Calculated properties

Within r2SCAN+rVV10, Pt2 Se8 Ta1 V1 (P-1) is found to have a net magnetic moment μ of 0.17 μB per atom.

Fe4Sn5Si3 (C2) was studied in MACE-MPA-0 (machine-learned potential), where its mean atomic volume equals 19.0 Å³ per atom.

Sr3NiAs2O9 (P-3m1) was studied in DFT-r2SCAN, where its net magnetic moment μ equals 0.13 μB per atom.

C6H6N2O4S (Cc) (+2.25% shear strain between [001] and [010]) was studied in rVV10 (remark: doubtful: the cell isn't fully relaxed), where its computed band gap Eg equals 2.51 eV.